First-principles data

At the r²SCAN level, an O atom (bonded to 2 In, 1 Ga and 1 Zn; 3.94 Å from the defect) at an O vacancy holding one H (charge +1; as H on metal; the missing O was bonded to 2 Ga and 1 Zn; nearest metals Ga at 1.8 Å, Ga at 2.0 Å, Zn at 2.7 Å, Zn at 2.9 Å and Zn at 3.2 Å) in a-InGaZnO<sub>4</sub> (cooling rate 3 K/ps) (remark: such values missed their lab check; a learned potential made the glass; the sign means little, as η is near 1) shows a ¹⁷O QCC (C_Q) of 2.42 MHz and an EFG tensor asymmetry of 0.97.